wurtzite AlN (space group P63mc), Mo on Al's site, net spin 4 μB at charge -1 and 5 μB at charge -2 / DD-r2SCAN (remark: such values missed their lab check) / vertical transition energy for radiative electron capture, initial charge state -1: 0.11 eV / E_opt (vertical), electron photoionization to the conduction band from charge -2: 2.05 eV / vertical transition energy for radiative hole capture, initial charge state -2: 4.60 eV / vertical valence-band-to-defect transition energy, initial charge -1: 6.54 eV
β-Ga2O3 (space group C2/m), N on O's site next to interstitial H, on the O site with 3 Ga neighbours at a mean 1.87 Å, net spin 1 μB at charge +1 and 0 μB at charge 0, in a metastable form at charge +1 / DD-r2SCAN (remark: one charge is never the lowest (negative U); such values missed their lab check) / vertical transition energy for radiative electron capture, initial charge state +1: 2.48 eV
rock-salt magnesium oxide, Nb_Mg, net spin 1 μB at charge +2 and 2 μB at charge +1 / HISS (remark: such values missed their lab check) / vertical transition energy for radiative electron capture, initial charge state +2: 2.29 eV / E_opt (vertical), electron photoionization to the conduction band from charge +1: 5.00 eV / vertical transition energy for radiative hole capture, initial charge state +1: 2.81 eV / vertical valence-band-to-defect transition energy, initial charge +2: 5.52 eV
cubic indium oxide, (Ti_In–V_O) defect complex, on the In site with 6 O neighbours at a mean 2.19 Å, net spin 1 μB at charge +2 and 0 μB at charge +1, in a metastable form at charge +1 / HISS (remark: a lower state was found; one charge is never the lowest (negative U); the pair isn't bound at some charges; the host also self-traps holes; such values missed their lab check) / vertical transition energy for radiative hole capture, initial charge state +1: 2.34 eV
C (space group Fd-3m), As on C's site next to a vacancy of C, net spin 2 μB at charge +1 and 1 μB at charge 0 / HSE06 hybrid DFT (remark: such energies were too low in their lab check) / vertical transition energy for radiative electron capture, initial charge state +1: 4.64 eV / E_opt (vertical), electron photoionization to the conduction band from charge 0: 4.81 eV / vertical transition energy for radiative hole capture, initial charge state 0: 0.48 eV / vertical valence-band-to-defect transition energy, initial charge +1: 0.65 eV
HfZrO4 (space group Pc), C on O's site next to interstitial H, on the O site with 2 Hf + 1 Zr neighbours at a mean 2.11 Å, net spin 1 μB at charge 0 and 0 μB at charge -1, in a metastable form at charge -1 / DD-r2SCAN (remark: one charge is never the lowest (negative U); such values missed their lab check) / vertical transition energy for radiative electron capture, initial charge state 0: 1.92 eV / E_opt (vertical), electron photoionization to the conduction band from charge -1: 4.23 eV
baddeleyite-type hafnium oxide, Ni_i, net spin 0 μB at charge 0 and 1 μB at charge -1 / HISS (remark: a lower electronic state was found; one charge is never the lowest (negative U); the host also self-traps holes; such values missed their lab check) / vertical transition energy for radiative hole capture, initial charge state -1: 4.83 eV
low quartz (silica), Tc_Si, net spin 1 μB at charge +2 and 2 μB at charge +1 / DD-r2SCAN (remark: such values missed their lab check) / vertical transition energy for radiative electron capture, initial charge state +2: 7.55 eV / E_opt (vertical), electron photoionization to the conduction band from charge +1: 10.12 eV / vertical transition energy for radiative hole capture, initial charge state +1: 0.46 eV / vertical valence-band-to-defect transition energy, initial charge +2: 3.03 eV
argutite (germanium dioxide), V_Ge, net spin 1 μB at charge -3 and 0 μB at charge -4 / HISS (remark: such values missed their lab check) / vertical transition energy for radiative electron capture, initial charge state -3: 0.64 eV / E_opt (vertical), electron photoionization to the conduction band from charge -4: 3.91 eV / vertical transition energy for radiative hole capture, initial charge state -4: 1.13 eV / vertical valence-band-to-defect transition energy, initial charge -3: 4.40 eV
α-gallium nitride, (Li_Ga–Zn_Ga) defect complex, net spin 1 μB at charge -2 and 0 μB at charge -3 / r2SCAN meta-GGA (remark: the pair isn't bound at some charges; such energies were too low in their lab check) / vertical transition energy for radiative electron capture, initial charge state -2: 0.26 eV / E_opt (vertical), electron photoionization to the conduction band from charge -3: 1.26 eV / vertical transition energy for radiative hole capture, initial charge state -3: 1.10 eV / vertical valence-band-to-defect transition energy, initial charge -2: 2.10 eV
zinc-blende GaAs (space group F-43m), Te on As's site next to a vacancy of As, net spin 1 μB at charge +1 and 0 μB at charge 0 / HSE06 hybrid DFT (remark: one charge is never the lowest (negative U); such energies were too low in their lab check) / vertical transition energy for radiative electron capture, initial charge state +1: 0.50 eV / vertical valence-band-to-defect transition energy, initial charge +1: 0.85 eV
corundum (alumina), (Y_Al–V_O) defect complex, net spin 1 μB at charge +3 and 0 μB at charge +2 / HISS (remark: such values missed their lab check) / vertical transition energy for radiative electron capture, initial charge state +3: 6.90 eV / vertical valence-band-to-defect transition energy, initial charge +3: 2.55 eV